Calculated properties

Al2 Ge4 O12 in #2 / Boltzmann equation in r²SCAN+rVV10 / proportion of κ_L due to wave-like phonon tunnelling at 300 K (Boltzmann equation, r2SCAN): 2.31 % / max/min LTC anisotropy at 300 K (DFT-r2SCAN + BTE): 5.78 / lowest directional κ_L at 300 K (r2SCAN, phonon BTE): 3.87 W/m-K / r2SCAN BTE mode-averaged phonon linewidth normalized by frequency at 300 K: 1.39 % / directionally averaged lattice thermal conductivity κ_L at 300 K from the r2SCAN phonon BTE: 14.25 W/m-K / mean phonon thermal conductivity κ_ph at 300 K and 20 nm grain size calculated using r2SCAN with van der Waals corrections: 4.71 W/m-K